- Li3CuS2 in Ibam: DFT-r2SCAN D_calc 2.57 g cm⁻³, decomposition energy (negative if stable) 7 meV atom⁻¹, energy of cohesion 3.60 eV per atom